r2SCAN+SOC run on TaSn₂(101) surface (I4/mcm), 10.8 Å thin film finished: D(E) averaged from about 0.2 eV below to about 0.2 eV above E_F = 0.507 states/eV per atom
mTASK run on UCuBi₂(100) surface (P4/nmm), 6.8 Å thin film (remark: not the ground state) finished: D(E) averaged from about 0.2 eV below to about 0.2 eV above E_F = 0.686 states/eV per atom, degree of spin polarisation around E_F = 52.08 %, highest spin moment of any atom = 2.766 μ_B